Computed values

According to r²SCAN, Bi₃Se₄ [R3̄m] has a ratio of the two largest principal plasma energies (smaller/larger) of 1, a flat-surface absorptance averaged over the solar spectrum of 48 %, a visible light transmission (VLT) at 10 nm film thickness of 13 %, a −ε′/ε″ (633 nm) of 0.00, a power reflection coefficient at 633 nm of 49 % and a reflectance difference between polarizations at 633 nm of 6 points.

According to r²SCAN+rVV10, a (110)-oriented surface of Cu₂O₂Pb [C2/c] has a surface formation energy of 0.73 J m⁻².

According to r²SCAN, the (31-1) surface of SrGa4O7 [C2/c] has a surface formation energy of 1.10 J m⁻².

At the PBEsol level, AlCu₂GaTe₄ [I4̄] (temperature: 300) shows a phonon contribution to the thermal conductivity along c at 300 K (Peierls–Boltzmann equation, GGA-PBEsol) of 12.06 W/m·K.

According to r²SCAN, a (001)-oriented surface of Ag₂MgS₃SeSi [Cm] (remark: may be polar) has a surface formation energy of 1.03 J m⁻².

At the r²SCAN+DMFT at 600 K with a fixed double counting level, Mn₂Ni [I4/mmm] (double counting: fixed, bands: r2scan, kelvin: 600, wavelength: 5000) shows a computed paramagnetic-state gap in the dynamical mean-field theory calculation of optical properties of 0.0 eV, a DMFT-calculated reflectivity R at λ = 5000 nm of 84 %, an α(5000 nm) from DMFT of 28.5 per μm, an optical spectral weight ratio SW_DMFT/SW_band (0.5 eV cutoff) of 54 %, a flat-surface solar absorptivity calculated by DMFT of 34.3 % and a DMFT-calculated visible light transmission (VLT) through a 10 nm metal layer of 20 %.

At the Boltzmann equation in r²SCAN+rVV10 level, Ge₃Te₄ [R3̄m] shows a fraction of the phonon thermal conductivity carried by interband tunneling at 300 K (r2SCAN BTE) of 8.77 % and an average frequency-normalised phonon broadening at 300 K from r2SCAN including dispersion interactions of 2.6 %.

At the perturbation theory (r²SCAN) level, GaLaSe₂ [Pm] shows an AMSET input high-frequency relative permittivity of 11.5.

At the DD-r²SCANH with spin-orbit coupling level, SrTiO3 [Amm2] shows a DD-r²SCANH direct–fundamental gap difference Eg,dir − Eg of 0.42 eV.

At the r²SCAN level, La3Pd2In3 [P-62m] shows a mean atomic volume of 26.6 A^3/atom.

According to r²SCAN, NdRhCu [Imma] (remark: 4f moments left out) has a net magnetic moment μ of 0.00 μB/atom.

According to BSE on r²SCAN, Te2O3F2 [P-1] has a fluorine K-edge XANES linear dichroic signal of 5.52 Mb and an energy of the first F K-edge peak below the conduction band minimum (BSE) of 2.2 eV.